Computed values

amorphous In-Ga-Zn oxide (In:Ga:Zn = 1:3:2), In atom (bonded to 4 O and 1 H; to 5 O without the defect; 2.06 Å from the defect) at interstitial H (charge -1; as H on metal; nearest metals Zn at 1.6 Å, In at 2.1 Å, Ga at 2.4 Å, Ga at 3.1 Å and Ga at 3.2 Å)
functional: DFT (r2SCAN)
remark: not checked against measurements; a learned potential made the glass; usually not the lowest form at this charge; includes a lasting rearrangement of the glass; without the cell's charged background, about 0.2 eV higher per unit of positive charge; with the core hole its sign may differ
In 1s BE shift (initial state only) vs. mean In BE of the defect-free film: 0.38 eV
initial-state In 1s core-level binding energy shift relative to the same atom in the defect-free structure: 0.20 eV

Ce-substituted ZrO2 with the tetragonal P42/nmc structure and an Ce cation fraction of 6.25%, in-plane lattice fixed to the polar phase's (001) plane at -3% biaxial strain, most stable orientation of this phase, one Zr30Ce2O64 special quasirandom structure
functional: HSE06 on r2SCAN+rVV10 geometries
remark: not checked against measurements
E_HOMO − E_HOMO(polar Pca2_1 film), anion-aligned: -0.14 eV
anion-aligned conduction band edge, with the polar Pca21 film's conduction band edge as zero: 0.03 eV

Ta (space group Im-3m, no. 229), substitutional Al on the Ta site at the maximum of the generalized stacking fault energy (GSFE) curve for 1/2[1-11] slip on the (110) plane
functional: PBEsol on r2SCAN geometries
remark: not checked against measurements
ΔE_seg (site adjacent to the fault plane, nearest position, negative = segregation favored): -0.099 eV

gaseous MeNO2, name: nitromethane
functional: ωB97X-D3(BJ)
bond length r(C-H): 1.086 Å
r(C-N): 1.493 Å
bond length r(N-O): 1.212 Å